Simulation summary

When AgIBr5 in P-1, No. 2 is calculated with r2SCAN+rVV10, the plasma frequency ω_p is 0.46 eV, the RMS Fermi velocity is 1.61 ×10⁵ m/s, the product of electrical resistivity ρ and carrier mean free path λ is 420 ×10⁻¹⁶ Ω m², the ω_p,min is 0.13 eV, the maximum plasma frequency is 0.76 eV and the ρλ product along the best axis is 159 ×10⁻¹⁶ Ω m².